DFT results

Formula; Symmetry; Case; Method; Remark; Softest optical mode frequency at q = 0 (negative if unstable) [1/cm]
Ti2FePtCo2Al2; P-4m2; -; GGA-PBEsol; -; 132.9
Mg2SiTe4; I-42m; -; WC; -; 54.65
intermetallic Ru2Co8Ni; C2/m; -; PET-OMat-S (machine-learned potential); -; 131.3
PdPtNiGa; P4/nmm; -; GGA-PBEsol; -; 84.79
hafnium cobalt germanide (HfCo4Ge3); I4/mmm; -; GGA-PBEsol; -; 94.55
intermetallic LaMn2; Fd-3m; -; GGA-PBEsol; not the ground state; 111.4
SrAuCu4; P-6m2; -; PET-OMat-S (machine-learned potential); -; 64.72
yttrium silver antimonide (YAg3Sb2); P-3m1; -; SevenNet-0 (machine-learned potential); -; 50.20
BaIn2O4; I4/mmm; -; rev-vdW-DF2; -; 36.27
intermetallic BaCuPb2; Cmcm; -; PET-OMat-S (machine-learned potential); -; 18.49
C5H5NO3S; P21/c; at 6 gigapascals; HSE06+D3(BJ); -; 37.33
NaBaAgSnS4; I-4; -; r²SCAN; -; 18.75
lanthanum gold silicide (La2Au6Si); P-3m1; -; GGA-PBEsol; -; 47.46
barium platinum iridium antimonide (Ba2PtIrSb2); P-6m2; -; MACE-MPA-0 (machine-learned potential); -; 26.37
W2CoPt9; P4/mmm; -; PET-OMat-S (machine-learned potential); -; 57.72
intermetallic Ag3Cu; Pmmn; -; MACE-MPA-0 (machine-learned potential); -; 63.66
C6H16Al2Cl4N2; P-1; -; PET-OMAD-S+D3(BJ) (machine-learned potential); -; 43.02
intermetallic Mn14FeCo; P4/mmm; -; MEAM (force field); -; 81.54
CdGa4Sb4Se; R3m; -; PET-MAD-S 1.6 (machine-learned potential); -; 30.26
Sn7Si2C; R3m; -; PET-OMat-S (machine-learned potential); -; -146.1
intermetallic Mo4AlSn; I422; -; GGA-PBEsol; -; 83.46
C4H6N2Te2Ge; Pmmn; at 4 GPa; rVV10; -; 32.31
strontium bismuth sulfide (Sr2Bi2S7); Imma; -; SevenNet-0 (machine-learned potential); -; -159.5
intermetallic MoAl2; P6422; -; HSE; -; -159.7